First-principles data

* tetragonal intermetallic TaFeCo2 (space group P4/mmm): r2SCAN states at Fermi level with spin-orbit coupling 0.62 per eV per atom, cohesive energy with spin-orbit coupling 5.38 eV/atom
* orthorhombic tin vanadium sulfide SnVS3 (space group Pnma): r2SCAN+rVV10 states at Fermi level with spin-orbit coupling 0.39 per eV per atom